Calculated properties

formula	space group	theory	result
Ti$_3$MoB$_4$	R-3m	vdW-DF3-opt2	DOS within ~0.2 eV of E$_F$ 0.413 states/eV per atom
Fe$_5$MnSi$_2$	P-4m2	PBEsol	DOS within ~0.2 eV of E$_F$ 0.957 states/eV per atom; spin polarization P close to the Fermi level 47.58 %; largest on-site spin moment 2.329 μB; magneto-crystalline anisotropy energy per atom (positive values indicate an easy axis) -0.002 meV per atom; magneto-crystalline anisotropy energy (MAE) per volume (positive values favour an easy axis) -0.025 MJ/m³; orbital moment m$_{orb}$ of the most strongly magnetic element 0.024 μB
Nb$_2$SC MAX phase	P6$_3$/mmc	rVV10	DOS within ~0.2 eV of E$_F$ 0.451 states/eV per atom
L21 Co$_2$FeGa	-	revTPSS	DOS within ~0.2 eV of E$_F$ 0.253 states/eV per atom; ⟨v$_F$⟩ 6.521 10⁵ m/s; spin polarization P close to the Fermi level 65.66 %; largest on-site spin moment 2.742 μB